methylated amorphous SiO2 (a model of SiOCH), with 2.8 Si-CH3 and 1.4 OH per nm², reaction OH* + HCOOH → O2CH* + H2O, 1.45 nm² cell, gas at 10 Pa by transition-state theory on rev-vdW-DF2//r2SCAN+rVV10 (remark: this method missed its lab check on sticking probabilities; one patch of a glass that a learned potential made; the saddle covers only part of the step; the slab may have a lower form) => Arrhenius activation energy for reaction from the adsorbed state (250 °C) 0.88 eV, log10 of the rate constant from the adsorbed state in s⁻¹ at 250 °C 2.9, decadic logarithm of the reverse reaction rate constant, k in s⁻¹, at 250 °C 7.0, log10 of the fraction of impinging molecules that react at 250 °C -7.7
pristine TiN(100), reaction SiMe2(NMe2)2 → SiMe2(NMe2)* + NMe2* (SiMe2(NMe2)2 = bis(dimethylamino)dimethylsilane), 1.16 nm² cell, gas at 10 Pa by transition-state theory on r2SCAN+rVV10 (remark: this method missed its lab check on sticking probabilities) => Arrhenius activation energy for reaction from the adsorbed state (250 °C) 0.95 eV, log10 of the forward prefactor in s⁻¹ at 250 °C, with the adsorbed state as the initial state 11.1, log10 of the rate constant from the adsorbed state in s⁻¹ at 250 °C 1.9, decadic logarithm of the reverse reaction rate constant, k in s⁻¹, at 250 °C -0.4, base-10 logarithm of the per-site forward rate in s⁻¹ at 250 °C, assuming no reverse reaction -1.6
bare W(110), reaction HfCp2Cl2 → C10H9Cl2Hf* + H* (by C-H scission; HfCp2Cl2 = dichlorobis(cyclopentadienyl)hafnium) at a full inhibitor layer of (dimethylamino)trimethylsilane (bound by SiMe3(NMe2) → SiC5H14N* + ½ H2; 2.0 per nm²), 1.48 nm² cell, gas at 10 Pa by transition-state theory on r2SCAN+rVV10 (remark: not checked against measurements; from a constrained structure, not a true saddle; the inhibitors move aside, over an unknown barrier; the top may be a constrained point on the way into the layer; with estimated vibrations) => Arrhenius activation energy for reaction from the adsorbed state (250 °C) 0.60 eV, log10 of the forward prefactor in s⁻¹ at 250 °C, with the adsorbed state as the initial state 12.1, log10 of the rate constant from the adsorbed state in s⁻¹ at 250 °C 6.2, decadic logarithm of the reverse reaction rate constant, k in s⁻¹, at 250 °C -2.7, log10 of the fraction of impinging molecules that react at 250 °C -7.1
clean platinum (111) surface, reaction SiMe2(NMe2)2 → C6H17N2Si* + H* (by C-H scission; SiMe2(NMe2)2 = bis(dimethylamino)dimethylsilane), 1.07 nm² cell, gas at 10 Pa by transition-state theory on optB88-vdW//r2SCAN+rVV10 (remark: r2SCAN+rVV10 missed its lab check on sticking probabilities; its electronic state is in doubt) => Arrhenius activation energy for reaction from the adsorbed state (250 °C) 0.66 eV, log10 of the rate constant from the adsorbed state in s⁻¹ at 250 °C 6.0, decadic logarithm of the reverse reaction rate constant, k in s⁻¹, at 250 °C 4.1, log10 of the fraction of impinging molecules that react at 250 °C -0.1
clean ruthenium (0001) surface, reaction phenol → OPh* + H* (by O-H scission), 1.01 nm² cell, gas at 10 Pa by transition-state theory on optB88-vdW//r2SCAN+rVV10 (remark: r2SCAN+rVV10 missed its lab check on sticking probabilities) => Arrhenius activation energy for reaction from the adsorbed state (250 °C) 0.23 eV, log10 of the rate constant from the adsorbed state in s⁻¹ at 250 °C 10.6, decadic logarithm of the reverse reaction rate constant, k in s⁻¹, at 250 °C 2.7, log10 of the fraction of impinging molecules that react at 250 °C 0.0
clean molybdenum (110) surface, reaction [C4H9O3P]H* + Mo(NtBu)2(NMe2)2 → [C4H9O3P]Mo(NtBu)2(NMe2)* + HNMe2 (Mo(NtBu)2(NMe2)2 = bis(tert-butylimido)bis(dimethylamido)molybdenum) at a full inhibitor layer of butylphosphonic acid (bound by BuPO3H2 → PC4H10O3* + ½ H2; 5.9 per nm²), less one molecule per cell,, 1.54 nm² cell, gas at 10 Pa by transition-state theory on optB88-vdW//r2SCAN+rVV10 (remark: not checked against measurements; from a constrained structure, not a true saddle; the reference layer relaxed to a lower form; with estimated vibrations) => Arrhenius activation energy for reaction from the adsorbed state (250 °C) 4.48 eV, log10 of the rate constant from the adsorbed state in s⁻¹ at 250 °C -33.7, log10 of the fraction of impinging molecules that react at 250 °C -45.6
pristine TiC(100), reaction MoO2Cl2 → MoO2Cl* + Cl*, 1.21 nm² cell, gas at 10 Pa by transition-state theory on rev-vdW-DF2//r2SCAN+rVV10 (remark: this method missed its lab check on sticking probabilities; the saddle may be that of another motion) => Arrhenius activation energy for reaction from the adsorbed state (250 °C) 1.07 eV, log10 of the rate constant from the adsorbed state in s⁻¹ at 250 °C 3.5, decadic logarithm of the reverse reaction rate constant, k in s⁻¹, at 250 °C 11.1, base-10 logarithm of the per-site forward rate in s⁻¹ at 250 °C, assuming no reverse reaction 3.4
amorphous Al2O3 surface with an OH density of 7.2 nm⁻², reaction C3H9OSi* + H2 → C3H10OSi + H* at a full inhibitor layer of (dimethylamino)trimethylsilane (bound by SiMe3(NMe2) + H* → SiC3H9* + C2H7N; 2.7 per nm²), 1.11 nm² cell, gas at 10 Pa by transition-state theory on r2SCAN+rVV10 (remark: this method missed its lab check on layers' densities and losses; one patch of a glass that a learned potential made; the slab has a lower form) => Arrhenius activation energy for reaction from the adsorbed state (250 °C) 1.98 eV, log10 of the forward prefactor in s⁻¹ at 250 °C, with the adsorbed state as the initial state 10.2, log10 of the rate constant from the adsorbed state in s⁻¹ at 250 °C -8.9, decadic logarithm of the reverse reaction rate constant, k in s⁻¹, at 250 °C 10.9, log10 of the fraction of impinging molecules that react at 250 °C -21.4